Calculated properties

[DFT-r2SCAN] Ba2MoO4 [I4/mmm]: shear modulus of elasticity = 59 GPa, Young's modulus E = 154 GPa
[DFT-r2SCAN] YZr4N5(011) surface [Immm, no. 71]: work function φ = 2.4 eV